First-principles data

Calculations on the reaction Si-CH3 + NH3 → Si-NH2 + CH4 of one molecule with one Si-CH3 bond in methyl-terminated OSG (SiCOH) with Me/Si ≈ 0.67 (Si27C18O45H54 cell) (single typical site: bond length 1.83 Å, Si under attack with 3 O and 1 C neighbors, departing C with 3 H and 1 Si neighbors and angles to the bond of 108°, 111° and 113°) with r2SCAN+rVV10 (remark: not checked against measurements; the glass is a bond-switching model) yield an initial-state energy (molecule next to the bond) referenced to the free gas and the bare glass of -0.30 eV.